Calculated properties

Task: estimate the r²SCAN+rVV10 result for an Ir-on-Ga substitution (Ir_{Ga}) in AlGaSb2 in P-4m2, no. 115 (ordered phase of the alloy) (remark: this charge state isn't settled).
Answer: Bader charge of the Ir atom in charge state 0 -0.70 e and Bader charge of the Ir atom in charge state -1 -0.74 e

Q: What does r²SCAN+rVV10 give for an Ir-on-Cd substitution (Ir_{Cd}) in wurtzite cadmium sulfide?
A: The Bader charge of the Ir atom in charge state +3 is 0.68 e, the Bader charge of the Ir atom in charge state +2 is 0.64 e, the Bader charge of the Ir atom in charge state +1 is 0.58 e and the Bader charge of the Ir atom in charge state 0 is 0.49 e.